Calculated properties

formula & space group & system & method & remark & result \\
\hline
InGaZnO$_{4}$ (amorphous) & - & O atom (neighbours Ga at 1.82 Å (which has 4 O), Zn at 1.98 Å (4 O), In at 2.10 Å (5 O)), non-defective cell, melt-quench realization 6, spectrum broadened by 1 eV, photon energies calibrated using the experimental ZnO peak & r2SCAN with half a core hole & not checked against measurements; a learned potential made the glass & O K-edge absorption cross section at the 1st of 3 peaks 1.10 Mb; peak absorption cross section at the oxygen K edge (2nd peak out of 3) 1.13 Mb; absolute height of the 3rd of 3 oxygen K-edge absorption peaks 0.78 Mb \\
NiF2(110) & - & reaction NiCl* + F* + SiCl4(g) → NiCl2* + SiFCl3(g) at a top Ni atom (originally bonded to 5 F), 1.20 nm² cell & rev-vdW-DF2//r2SCAN+rVV10 & not checked against measurements; a state may be metastable; its electronic state is in doubt & reaction energy of ligand uptake -0.68 eV \\
cubic boron arsenide & F-43m, No. 216 & tensile loading in the [111] direction, uniaxial stress state & HSE06 on r2SCAN geometries & on a coarse k-mesh that may miss the band edges & energy gap E$_{g}$ at the strain of maximum r2SCAN stress 1.01 eV \\
AlN (10-10) surface, bare before adsorption, with 2.2 × 10¹⁴ F atoms/cm² adsorbed & - & in-plane supercell area: 0.93 nm2 & r2SCAN+rVV10 & - & Bader charge state (average net charge) of newly added F attached to 1 Al -0.89 e; d_F-Al (avg.), added F bound to 1 Al 1.662 Å \\